{"compound": "the 180° domain wall on (010) in polar orthorhombic (Pca21) HfO2", "system": "with the tetragonal pattern kept and the polar layers shifted by half a cell, at -2% biaxial strain across the polar axis", "method": "r2SCAN+rVV10", "mean bond length dav of Hf away from the domain wall [angstrom]": 2.125, "⟨d(Hf)⟩ at the DW [angstrom]": 2.158, "mean bond length of Hf at the moving wall's transition state [angstrom]": 2.205}